Li3PSe4 [Pmn21], -2.4% biaxial strain in the (010) plane, other dimensions held by r2SCAN meta-GGA => mean in-plane stress, positive in tension -1.664 GPa
MnHg3Se4 [P-43m], +0.5% biaxial strain in the (111) plane by DFT (PBEsol) => mean in-plane stress, positive in tension 0.402 GPa
hexagonal intermetallic MoIr3 [P6_3/mmc], (0001) in-plane biaxial strain of -1.5%, no out-of-plane cell relaxation by r2SCAN meta-GGA => mean in-plane stress, positive in tension -14.25 GPa
orthorhombic cesium palladium sulfide (Cs2PdS2) [Cmc2_1], (100) in-plane biaxial strain of -3.6%, no out-of-plane cell relaxation by r2SCAN meta-GGA => mean in-plane stress, positive in tension -3.236 GPa
KRuO3 [P21/c], +1% biaxial strain in the (001) plane by DFT (PBEsol) => mean in-plane stress, positive in tension 0.596 GPa
B2 MnNi, +1% biaxial strain parallel to (001) by r2SCAN meta-GGA => mean in-plane stress, positive in tension 2.080 GPa
rhombohedral Bi3SbS2Te4 [R3m], (0001) in-plane biaxial strain of -3.6%, no out-of-plane cell relaxation by rev-vdW-DF2 => mean in-plane stress, positive in tension -4.191 GPa
hexagonal intermetallic BaRh3Sn2 [P6/mmm], -3% biaxial strain parallel to (11-20) by r2SCAN meta-GGA => mean in-plane stress, positive in tension -7.856 GPa
tetragonal manganese cobalt germanide (Mn2CoGe) [P4/mmm], +3% biaxial strain parallel to (001) by DFT (PBEsol) => mean in-plane stress, positive in tension 7.375 GPa
tetragonal intermetallic Y2Pt2In [P4/mbm], +1.5% biaxial strain parallel to (001) by HSE06 hybrid DFT => mean in-plane stress, positive in tension 2.490 GPa
monoclinic barium lanthanum tantalum oxide (Ba2LaTaO6) [P2_1/c], (010) in-plane biaxial strain of +2.4%, no out-of-plane cell relaxation by r2SCAN meta-GGA => mean in-plane stress, positive in tension 6.495 GPa
monoclinic intermetallic YbPt5 [Cm], (001) in-plane biaxial strain of +2%, no out-of-plane cell relaxation by DFT (PBEsol) => mean in-plane stress, positive in tension 8.100 GPa